Calculated properties

## clean (100) surface of TiN, reaction [C5H7O2]* + HfCl4 → Cl* + [C5H7O2]HfCl3* at a full inhibitor layer of acetylacetone (enol) (bound by Hacac → C5H7O2* + ½ H2; 3.4 per nm²), 1.78 nm² of surface per supercell
r2SCAN+rVV10 results
remark: an unconfirmed saddle
Bader partial charge on the reacting Ti atom in the transition-state structure: 1.92 e
Bader partial charge on the reacting O atom in the transition-state structure: -1.20 e
Bader partial charge on the reacting Hf atom in the transition-state structure: 2.33 e
Bader partial charge on the reacting Cl atom in the transition-state structure: -0.70 e

## bare C54-phase TiSi₂(001), reaction Hf(NEtMe)4 → C12H31HfN4* + H* (by C-H scission, with further changes of bonds; Hf(NEtMe)4 = tetrakis(ethylmethylamido)hafnium), 1.57 nm² of surface per supercell
r2SCAN+rVV10 results
remark: other bonds change too; the slab has a lower form
Bader partial charge on the reacting Ti atom in the transition-state structure: 1.28 e
Bader partial charge on the reacting C atom in the transition-state structure: 0.56 e
Bader partial charge on the reacting H atom in the transition-state structure: -0.43 e

## amorphous TiO₂ with 4.1×10¹⁴ OH/cm², reaction C3H9OSi* + H2O → C3H10OSi + OH* at a full inhibitor layer of (dimethylamino)trimethylsilane (bound by SiMe3(NMe2) + H* → SiC3H9* + C2H7N; 3.4 per nm²), 1.46 nm² of surface per supercell
r2SCAN+rVV10 results
remark: one patch of a glass that a learned potential made
Bader partial charge on the reacting Ti atom in the transition-state structure: 2.32 e
Bader partial charge on the reacting H atom in the transition-state structure: 0.64 e